Computed values

## FeCr2O8(NO2) (C2/m, no. 12)
r²SCAN+U+rVV10 results
remark: elastically unstable
elastic modulus c44: -20.5 GPa
elastic modulus c55: 30.7 GPa
elastic modulus c66: 14.4 GPa
elastic modulus c15: -14.7 GPa
elastic modulus c25: -9.8 GPa
elastic modulus c35: -9.0 GPa

## Sr2CaMg3 (P4/mmm)
r2SCAN meta-GGA results
calculated band gap E_g: 0.00 eV

## Sc3RuRh2Ga3 (P-62m)
r2SCAN meta-GGA results
CIE L*: 73
a* (CIELAB colour): 0.00
CIELAB b*: -3
C* (CIELAB color): 3

## La3AmZr4O14 (R-3m, no. 166)
r2SCAN meta-GGA results
spontaneous magnetization: 0.22 T

## Ca6PtAg5 (Cmmm, no. 65)
r2SCAN meta-GGA results
CIE L*: 85
a* (CIELAB colour): -1
CIELAB b*: 17
C* (CIELAB color): 17

## YSc3(BO3)4 (P-1)
r2SCAN meta-GGA results
formation energy: -3.29 eV atom⁻¹

## lead hydroxybromide (Pnma, no. 62)
r2SCAN meta-GGA results
average QTAIM atomic volume of Pb: 23.7 Å³
average QTAIM atomic volume of O: 14.9 Å³
average QTAIM atomic volume of H: 2.6 Å³
average QTAIM atomic volume of Br: 35.8 Å³

## SrAg (Pnma, no. 62)
r2SCAN meta-GGA results
(ρλ)_max (worst transport axis): 33.5 ×10⁻¹⁶ Ω m²

## TlGaP2S7 (C2, no. 5)
r²SCAN+SOC results
valence-band spin-splitting energy: 5 meV
energy separation of the spin-split conduction bands: 10 meV
linear spin-splitting coefficient of the conduction band: 0.17 eV Å

## CeNi (Cmcm, no. 63)
r2SCAN meta-GGA results
average QTAIM atomic volume of Ce: 21.9 Å³
average QTAIM atomic volume of Ni: 19.1 Å³

## RhInSb (F-43m, no. 216)
r2SCAN meta-GGA results
minimum Rh–In interatomic distance: 2.75 angstrom
minimum Rh–Sb interatomic distance: 2.75 angstrom

## CoGaSn2Te (P4/mmm)
r2SCAN meta-GGA results
Te-5p N(E_F) per eV per Te atom: 0.098